Calculated properties

PbBi2Po2S2 in R-3m by r2SCAN+rVV10 → magnetic moment 0.00 μB/atom
Pr2CuGa7 in P4mm by r2SCAN (remark: 4f moments left out) → magnetic moment 0.00 μB/atom
LaTaO4 in P2/c by r2SCAN+rVV10 → magnetic moment 0.00 μB/atom
Mg2ZnO3 in Immm by HSE06 → magnetic moment 0.00 μB/atom